First-principles data

Within r2SCAN+rVV10, a capacitor stack at 0 V (film: wurtzite AlN (0001), both electrodes: Hf (0001)) (8 cation planes thick, hcp Hf strained to fit the film, single domain, at the interface that the polarization points away from) (remark: not checked against measurements; an interface reacted) is found to have a N(film)–Hf(electrode) contacts per unit interface area of 72.1 per nm², a min. contact length (film N to electrode Hf) of 2.21 angstrom, an average length of interfacial contacts between N atoms of the film and Hf atoms of the electrode of 2.22 angstrom, an Al(film)–Hf(electrode) contacts per unit interface area of 36.0 per nm², a min. contact length (film Al to electrode Hf) of 2.85 angstrom and an average length of interfacial contacts between Al atoms of the film and Hf atoms of the electrode of 2.85 angstrom.